Simulation summary

Fe9Al2Zn (P-3m1, No. 164) by HSE06 → magnetic moment 2.16 μB per atom
Ru2AgNiAl4 (P4mm, No. 99) by r2SCAN → density 7.251 g/cm³, mean distance to the nearest neighbour 2.554 Å, lattice constant a 2.987 Å, lattice constant c 12.24 Å, mean distance from the Ag site to its 14 nearest neighbours 2.908 Å